{"formula": "HfSiTa", "sg": "I4/mmm", "xc": "r2SCAN", "bulk modulus [GPa]": 173}
{"formula": "Be8GeMg7P32Sn16", "sg": "P-4", "xc": "r²SCANh", "density [g/cm³]": 3.74, "energy above competing phases [meV/atom]": 65}
{"formula": "Bi2Cl5Lu3O5(001) slab", "sg": "P21/m", "xc": "r2SCAN", "ionization energy [eV]": 7.73}
{"formula": "copper germanium sulfide(101) slab", "sg": "Imm2", "xc": "r2SCAN", "surface energy [J/m2]": 0.37}
{"formula": "LiCu5Mg3Zn4Al4Se16", "sg": "P1", "xc": "DD-r²SCANH with spin-orbit coupling", "calculated band gap [eV]": 2.43}
{"formula": "calcium magnesium nitride", "sg": "P-3m1", "xc": "r²SCAN+rVV10", "volume [Å³/atom]": 13.0}
{"formula": "CaO2Y", "sg": "P4/mmm", "xc": "r2SCAN", "bulk modulus [GPa]": 138}
{"formula": "N4SiSnZn2", "sg": "Pmn21", "xc": "r²SCAN+rVV10", "energy of formation [eV/atom]": -0.57}
{"formula": "AgLaO2", "sg": "R-3m", "xc": "HSE06 with spin-orbit coupling where it matters, over all directions", "mean electron mass [m_e]": 0.73}
{"formula": "C8CsTe(100) slab", "sg": "P21/c", "xc": "r²SCAN+rVV10", "surface energy [J/m2]": 0.11}
{"formula": "AlLiN2Sr(102) slab", "sg": "P21/c", "xc": "r2SCAN", "ionization energy [eV]": 2.70}
{"formula": "Bi6C20In8Pb5SnTeTi8Zr28", "sg": "Cm", "xc": "PBEsol", "density [g/cm³]": 7.72, "energy above competing phases [meV/atom]": 56, "states at Fermi level [per eV per atom]": 0.28}
{"formula": "Ti2BiO", "sg": "I4/mmm", "xc": "r2SCAN", "energy of formation [eV/atom]": -1.29}
{"formula": "Au2HgSiTe4", "sg": "I-42m", "xc": "r²SCAN+rVV10", "density [g/cm³]": 7.74, "cohesive energy [eV/atom]": 2.93, "states at Fermi level [per eV per atom]": 0.021}
{"formula": "Pt5SiTi(111) slab", "sg": "P4/mmm", "xc": "LDA", "work function [eV]": 5.33}
{"formula": "palladium diarsenide", "sg": "Pnnm", "xc": "r²SCAN+rVV10", "shear modulus [GPa]": 53, "Young's modulus [GPa]": 139}
{"formula": "CrAlSb2", "sg": "Imm2", "case": "(013) surface", "xc": "r²SCAN+rVV10", "surface energy [J/m2]": 0.92}
{"formula": "Hf5N10Ti4", "sg": "P2/m", "xc": "r2SCAN", "energy of formation [eV/atom]": -1.88}
{"formula": "K22Ga6Te7", "sg": "Fm-3m", "xc": "r2SCAN", "remark": "the magnetic order is undecided", "largest atomic moment [μB]": 0.10, "magnetisation [T]": 0.02, "size of the spin polarisation at Fermi level [%]": 97}
{"formula": "O3TiTl2", "sg": "Pnma", "xc": "r2SCAN", "volume [Å³/atom]": 19.3}
{"formula": "Ag6O8Re2SeTe", "sg": "P21", "xc": "r2SCAN", "volume [Å³/atom]": 20.1}
{"formula": "Zr8AuAl2Pb4N4", "sg": "Pm", "xc": "PBEsol", "bulk modulus [GPa]": 101}
{"formula": "CsKLa2O12Th2Ti2", "sg": "Pmma", "xc": "r2SCAN", "net moment [μB/atom]": 0.00}
{"formula": "ceria (CeO2)", "sg": "Fm-3m", "case": "(111)-oriented surface", "xc": "r2SCAN", "remark": "with the H2O split", "adsorption energy of H2O on a metal or metalloid ion [eV]": -0.62, "adsorption energy of H2O on a metal or metalloid ion less that of NH3 [eV]": -0.04}
{"formula": "Pd4TiZn3(114) slab", "sg": "I4/mmm", "xc": "r2SCAN", "adsorption energy of O by r2SCAN [eV]": -1.21, "adsorption energy of CO by r2SCAN [eV]": -1.49, "adsorption energy of O less that of CO by r2SCAN [eV]": 0.27}
{"formula": "Li2HgSiSe4", "sg": "P21", "xc": "r²SCAN+rVV10", "bulk modulus [GPa]": 36}
{"formula": "Al4FeRh3", "sg": "P4/mmm", "xc": "r2SCAN", "bulk modulus [GPa]": 190}
{"formula": "Be7H4Te5", "sg": "P3", "xc": "r²SCAN+rVV10", "volume [Å³/atom]": 17.2}
{"formula": "Co2Mn2PdSb2", "sg": "P-4m2", "xc": "r2SCAN", "shear modulus [GPa]": 53, "Young's modulus [GPa]": 138}
{"formula": "CuP2Si(110) slab", "sg": "I-42d", "xc": "r2SCAN", "work function [eV]": 5.35}
{"formula": "Ag2AuGa6Li3O12", "sg": "C2/m", "xc": "r2SCAN", "energy of formation [eV/atom]": -1.79}
{"formula": "Sr2Bi2O7", "sg": "Fd-3m", "xc": "r2SCAN", "energy of formation [eV/atom]": -1.84}